Simulation summary

SevenNet-l3i5 (machine-learned potential) predicts that HfTiRhAu3 (P4mm) has a formation energy of -0.58 eV per atom.
DFT-PBEsol predicts that Ca3NdPd4 (P4/mmm) has a formation energy of -0.63 eV per atom.
MACE-MPA-0 (machine-learned potential) gives Hf<sub>2</sub>NbMn<sub>3</sub> (R-3m) a formation energy of -0.20 eV per atom.
DFT-HSE06 predicts that Mg<sub>4</sub>Pd<sub>2</sub>GaAl (P-6) (remark: doubtful: it includes the strain energy of another functional's geometry) has a formation energy of -0.58 eV per atom.
DFT (LDA) predicts that In<sub>5</sub>GaAs<sub>4</sub>Sb<sub>2</sub> (Pmm2) has a formation energy of -0.17 eV per atom.
TM predicts that Ru<sub>3</sub>Ir (Immm) (remark: doubtful: it includes the strain energy of another functional's geometry) has a formation energy of 0.51 eV per atom.
DFT (LDA) gives UGa (Cmmm) (started as Cmmm) a formation energy of 0.11 eV per atom.
DFT-HSE06 predicts that WHfTe<sub>4</sub> (Cm) (remark: doubtful: it includes the strain energy of another functional's geometry) has a formation energy of -0.36 eV per atom.
DFT-r2SCAN gives Mn<sub>2</sub>FePtNi<sub>8</sub> (Cm) a formation energy of -0.23 eV per atom.
DFT-r2SCAN gives Ti<sub>3</sub>RuCoCu (I4/mmm) (I4/mmm chemical order, 100% hetero-pairs) (remark: doubtful: it includes the strain energy of another functional's geometry) a formation energy of -0.41 eV per atom.
r2SCAN+rVV10 predicts that Ta<sub>8</sub>Ge (I4/mmm) has a formation energy of -0.07 eV per atom.
DFT-PBEsol predicts that InYS2 (Cmme) has a formation energy of -1.26 eV per atom.